Calculations on TlMnBr4 [P-1] with r²SCAN+U+rVV10 shifted to the HSE06 gap yield a refractive index at 589 nm (at 36° from a) of 1.54, a refractive index at 589 nm (at 51° from b) of 2.00 and a refractive index at 589 nm (at 39° from c) of 2.57.
Calculations on Ni2UO10P2 [#12] with r²SCAN+U yield a calculated least direct gap of 2.03 eV and a calculated band gap with spin-orbit coupling of 1.86 eV.